According to r2SCAN meta-GGA, Y2AgMg (Fm-3m) has a calculated density of 5.017 g/cm³, an average nearest-neighbour interatomic distance of 3.218 Å, a unit-cell edge length a of 7.431 Å and an average distance d_avg from Ag to the 8 nearest atoms of 3.218 Å.
According to r2SCAN meta-GGA, HfScGa4 (Pmma) (2 + 2 superlattice) has a calculated band gap of 0.00 eV.
According to SOGGA, Ba2Mg2BiSbH2 (P4mm, #99) (superlattice, 1/1 stacking) has a heat of formation of -0.69 eV/atom.
At the HSEsol level, Ca2Co2SnSi (P4mm, #99) (superlattice, 1/1 stacking) shows a mean density of states in a window of roughly ±0.4 eV centred on E_F of 0.341 states/eV per atom.
According to r2SCAN meta-GGA, Hf2WAl2Ga (C2/m, #12) has a heat of formation of -0.40 eV/atom.
According to GGA-PBEsol, Sr3NBi (P6_3/mmc, #194) has an average volume per atom of 28.8 Å^3/atom.
According to GW (G0W0@r2SCAN), a 2D sheet of Ca2In2S5 (2L, θ = 180°, S atop S) has a calculated band gap of 2.42 eV.
At the HSE06 hybrid DFT level, Sc2C (P-3m1) (remark: doubtful: it includes the strain energy of another functional's geometry) shows a heat of formation of -0.56 eV/atom.
At the r2SCAN+rVV10 level, a sheet of SnZnS2 (two layers, parallel, S over a hollow) (remark: doubtful) shows a work function Φ of 3.32 eV.
According to r2SCAN meta-GGA, Ta2Nb2C3 (R-3m) (2 + 2 superlattice) has a mean density of states in a window of roughly ±0.4 eV centred on E_F of 0.286 states/eV per atom.
At the GGA-PBEsol level, VCoIrSi3 (R3m) (2 + 2 superlattice) shows a calculated band gap of 0.00 eV.
According to r2SCAN meta-GGA, NiPtAuZn (P4/mmm, #123) (superlattice, 1/1 stacking) has an average volume per atom of 14.2 Å^3/atom.
According to SevenNet-0 (machine-learned potential), MnCrB4 (P6/mmm, #191) (superlattice, 2/2 stacking) has a heat of formation of -0.41 eV/atom.
At the LDA+SOC level, TaNbRu2Co2Al2 (P-4m2, #115) (superlattice, 1/1 stacking) shows a mean density of states in a window of roughly ±0.4 eV centred on E_F of 0.753 states/eV per atom, a max. atomic spin moment m_s of 0.568 Bohr magnetons and a magnitude of the largest atomic orbital magnetic moment of 0.023 Bohr magnetons.
At the r2SCAN meta-GGA level, BaPt2Ag2Au (Cccm, #66) shows a mean density of states in a window of roughly ±0.4 eV centred on E_F of 0.316 states/eV per atom.
At the GGA-PBEsol level, Ba2AuAs (Fm-3m, #225) shows a heat of formation of -0.93 eV/atom.